DFT-PBE gives SnCu2MgSe4 [No. 12] a density of states within about 0.2 eV of the Fermi level of 0.412 states/eV per atom.

r²SCAN+SOC gives GaCo2LiO4 [No. 12] (pressurized to 8 GPa) (remark: doubtful) a density of states within about 0.2 eV of the Fermi level of 0.103 states/eV per atom.